Computed values

- ZnPbGe4N2 (P-6m2): r2SCAN (remark: doubtful: it includes the strain energy of another functional's geometry) heat of formation 0.42 eV atom⁻¹
- LaGa3 (I4/mmm): PBEsol+SOC (remark: doubtful: it includes the strain energy of another functional's geometry) heat of formation -0.48 eV atom⁻¹
- LiAg2VS3Se (Cm): PBEsol heat of formation -0.60 eV atom⁻¹
- HfTiVTe6 (P3m1): r2SCAN+rVV10 heat of formation -0.74 eV atom⁻¹
- FeNi2S4 (C2/m): LDA (remark: doubtful: it includes the strain energy of another functional's geometry) heat of formation -0.60 eV atom⁻¹
- Cu2ZnGeTe4 (Aem2): r2SCAN heat of formation -0.19 eV atom⁻¹
- ZnSnO3 (R32): r2SCAN+rVV10 heat of formation -1.79 eV atom⁻¹
- V8Co (I4/mmm): RPA@r2SCAN heat of formation -0.06 eV atom⁻¹